DFT results

α-quartz SiO2(0001) with 9.7 geminal silanols per nm², band of the antisymmetric Si-O stretch of OH bonded to Si (mixed with the bend of OH bonded to Si; 2 modes per cell) at the reacting site before the step O-H* + HfCl4 → O-HfCl3* + HCl, 1.4 nm² cell
functional: r2SCAN+rVV10
average length of the bonds undergoing the stretching vibration: 1.624 Å
longitudinal interatomic force constant (Cartesian IFC) of the bond: 26.6 eV/Å²
relative weight of the specified vibration in the band: 62 %